rhombohedral indium gallium sulfide (InGaS$_2$) (#160); GW (G0W0 from LDA); calculated band gap: 1.8 eV
orthorhombic Co1 Ge1 Mg1 O4 (#74), biaxial ε$_∥$ = -0.5%, (010) plane; HSE06; calculated band gap: 3.3 eV
tetragonal lead hafnium tin oxide (Pb$_3$HfSn$_2$O$_9$) (#123); HSE06@PBE; calculated band gap: 3.7 eV
hexagonal Ni-Mn compound NiMn (#187); PBE (remark: not the ground state; doubtful); calculated band gap: 0.0 eV [experimental value: NiMn (L1_0, P4/mmm): band gap 0 eV (a metal, no gap)]